formula  space group  system  theory  result
MnSi6C5N2  Pnnm  -  r²SCAN  mass per unit volume 3.54 g/cc; cohesive energy (E$_{coh}$) 6.12 eV atom⁻¹
LiAl$_{3}$N$_{2}$O$_{2}$F$_{12}$  R$\bar{3}$m  -  r²SCAN+rVV10  mass per unit volume 2.69 g/cc; energy relative to competing phases 8 meV atom⁻¹; cohesive energy (E$_{coh}$) 4.76 eV atom⁻¹
La$_{3}$RhO$_{7}$  Cmcm  -  r²SCAN  volume per atom 14.4 Å³ per atom
L12 ZrAl3  Pm-3m  spin-orbit: if heavy  r²SCAN  Allen–Dynes logarithmic average frequency 24.5 meV; defect-free London length λ$_{L}$ calculated with r2SCAN, including the spin-orbit correction if any 34 nm; clean-limit coherence length (r2SCAN, with any SOC correction) 1880 nm; λ$_{ep}$⟨(ħω)²⟩ in r²SCAN, including any correction for spin–orbit coupling 300 meV²
Ca$_{2}$OBr$_{2}$(0 0 1) slab  P2$_{1}$/m  -  r²SCAN  specific surface energy 0.15 J/m^2
V2SiO4  Fd-3m  -  r²SCAN+U  highest magnetic moment on any atom 2.14 μB; μ_0M_s 0.00 T; magnetic energy difference ΔE = E$_{other}$ − E$_{FM}$ (lowest-energy other order) -350 meV per magnetic atom
LiTiAl$_{6}$  Fm$\bar{3}$m  -  r²SCAN  shear modulus 63 GPa; Young's modulus of elasticity 156 GPa
CsAgTe  C2/m  -  r²SCAN+rVV10  volume per atom 37.7 Å³ per atom
Be$_{4}$GeTe$_{5}$  P3m1  temperature: 300  Boltzmann equation in r²SCAN+rVV10  average lattice thermal conductivity at 300 K from the Boltzmann transport equation with r2SCAN 12.82 W/(m K); smallest principal value of the lattice thermal conductivity tensor at 300 K from r²SCAN with van der Waals interactions 3.96 W/(m K); κ$_{L}$,max/κ$_{L}$,min (r2SCAN+vdW, 300 K) 4.4; mean relative phonon linewidth at 300 K (dispersion-corrected r2SCAN) 0.5 %; fractional contribution of intermode tunnelling to κ$_{ph}$ at T = 300 K from the phonon Boltzmann equation in r2SCAN 0.63 %
NbW2GeSi5  I4mm  -  r²SCAN, with independent particles  imaginary refractive index k of the film at 365 nm 2.52; optical constant n of the film at a wavelength of 365 nm 4.08
MgNbO$_{3}$(10$\bar{1}$7) slab  R$\bar{3}$  -  r²SCAN  specific surface energy 0.75 J/m^2
ZnB₄N₄  P3̄m1, no. 164  -  r²SCAN+rVV10  shear modulus 87 GPa; Young's modulus of elasticity 212 GPa